{"formula": "orthorhombic YbPdIn2", "sg": "Cmcm", "case": "Al at infinite dilution", "xc": "r2SCAN meta-GGA", "remark": "it replaces In; with a chemical potential of -0.42 eV for the replaced atom", "E_sol relative to the pure solute element [eV]": -0.38}